Simulation summary

Sn2N2Se in P63/mmc / PBEsol / V/N 16 Å³/atom
SrNiPdSi in P-6m2 / r2SCAN / a-axis length 4.143 Å / c-axis lattice parameter 10.67 Å / crystallographic density Dx 5.881 g/cc / mean nearest-neighbor separation 2.597 Å
InAl3PSb3 in R3m, #160 / SevenNet-l3i5 (machine-learned potential) / V/N 29 Å³/atom
LuNbO4 in P2/c, #13, keeping the BiNbO4 lattice / HSE06 / calculated bandgap energy 5.0 eV
Sr2HgAsSb in Cmc21 / HSE06 / a-axis length 4.608 Å / b-axis lattice constant 16.99 Å / c-axis lattice parameter 7.996 Å / crystallographic density Dx 6.075 g/cc / mean nearest-neighbor separation 2.938 Å / shortest Hg–X distance (X in the first shell) 2.757 Å
FeCo3Ge in Cmcm, at 2 GPa / r2SCAN / V/N 11 Å³/atom
ScNiLiAl in F-43m, #216 / PBEsol / wavenumber of the lowest-lying optical phonon at the Brillouin zone centre (negative if imaginary) 166.4 cm-1
4H-SiC, strained +2.4% in shear between [1-100] and [0001] / LDA (remark: doubtful) / electron effective mass 0.35 m₀ [experiment: unstrained SiC (4H, P63mc): electron mass 0.36 m_e (conductivity)]
Ni8AgAl3 in P-6m2, #187 / r2SCAN (remark: doubtful: the average over energy may be far from the value at the Fermi level itself, and can even change the other way) / average DOS within approximately ±0.4 eV of the Fermi level 0.845 states/eV per atom
SrPb2N2 in P-3m1, #164 / HSEsol / calculated minimum vertical band gap 1.111 eV
Cu2ZnSi2 in C2/m, #12, +2% isotropic strain within the (001) plane / HSEsol / average DOS within approximately ±0.2 eV of the Fermi level 0.245 states/eV per atom / ⟨σ∥⟩ (tension positive) 3.503 GPa
WRuCo4 in F-43m / LDA (remark: doubtful) / V/N 11 Å³/atom
K2Li2HfSe4 in C2/m, #12 / PBEsol (remark: doubtful) / electron effective mass 0.40 m₀
Nb2Ni2Zn3 in C2/m, #12 / MACE-MPA-0 (machine-learned potential) / wavenumber of the lowest-lying optical phonon at the Brillouin zone centre (negative if imaginary) 103.3 cm-1
PbSrPBr in R3m, #160, +1.5% strain applied along the [1-100] axis / r2SCAN+rVV10 / calculated minimum vertical band gap 1.671 eV
Si3As4 in P-43m, #215, uniaxial ε_[111] = -4.5%, ε⊥ = 0 / GW (G₀W₀@PBE) / calculated minimum vertical band gap 0.551 eV